Simulation summary

We ran HSE06 ΔSCF on r2SCAN geometries on an In atom (with a share of the trapped electrons; neighbours O at 2.14, 2.19, 2.26 and 2.43 Å; nearest metal Ga at 2.67 Å; 2.54 Å from the defect) at interstitial H (charge -1; as a hydroxyl; nearest metals Ga at 2.4 Å, In at 2.5 Å, Zn at 2.6 Å, In at 2.6 Å and Ga at 3.5 Å) in amorphous InGaZnO4 (cooled at 3 K/ps) (remark: not checked against measurements; a learned potential made the glass; metals trap two of the electrons, and in HSE06 such forms are almost never as stable as charge +1; includes a lasting rearrangement of the glass; without the cell's charged background, about 0.2 eV higher per unit of positive charge) and found that its E_B(In 3d) − ⟨E_B(In 3d, defect-free film)⟩ is -0.15 eV.